Calculated properties

GGA-PBEsol predicts that a free-standing 2D crystal of In6TeSSe4 (uniaxial ΔL/L_0 = +1.6% along the in-plane direction orthogonal to a shortest lattice vector) (remark: doubtful) has an electron affinity of 4.29 eV.
GGA-PBE predicts that La2NP [R-3m] (+0.5% biaxial strain in the (0001) plane) has a lowest optical phonon at the zone centre (negative if imaginary) of -117.4 cm⁻¹.
r²SCAN+rVV10 gives tetragonal Al4Ni2PtCo [No. 139] a net magnetic moment of 0.20 μB/atom.
optB88-vdW gives orthorhombic Mo2WTaS8 [No. 44] (+3.6% (010) biaxial strain, out-of-plane dimension fixed) a density of states within about 0.4 eV of the Fermi level of 0.208 states/eV per atom.
GGA-PBE predicts that trigonal TiVHfN3 [No. 164] (ordering with P-3m1 symmetry, 33% of pairs unlike) (remark: doubtful: it includes the strain energy of another functional's geometry) has a formation energy of -1.45 eV/atom.
GGA-PBE predicts that Ge2CO6 [C222] (at 5 GPa) has a mean electron effective mass of 0.49 m_e.
GGA-PBE gives trigonal ScB3N4 [No. 156] a theoretical band gap of 1.53 eV.
GGA-PBE predicts that tetragonal Al4GaP5 [No. 119] ((001)-plane biaxial strain: +1%) has a lattice constant a of 3.935 Å, a lattice constant c of 27.23 Å, a density of 2.619 g/cm³, a mean distance to the nearest neighbour of 2.391 Å, a shortest distance from Al to its first shell of neighbours of 2.388 Å and a longest distance from Al to its first shell of neighbours of 2.392 Å.